At the r2SCAN with HSE06 band edges level, an O_i center in Li4WO5 (space group No. 2) (remark: further charges may be stable) shows a ZPL energy for electron capture by the +1 charge state of 3.28 eV, a relaxation energy for electron capture in charge state +1 of 1.51 eV, an avg. phonon energy (e⁻ capture at q = +1) of 84 meV, a classical NMP barrier (e⁻ capture, initial charge state +1) of 0.52 eV, an emission peak energy for radiative electron capture in charge state +1 of 1.77 eV and a FWHM at 300 K of the luminescence from electron capture by a centre of charge +1 of 0.87 eV.

At the DFT (r2SCAN) level, a random solid solution of Al0.75Pd0.25F3 (space group No. 167) shows an E_f of -3.2 eV atom⁻¹.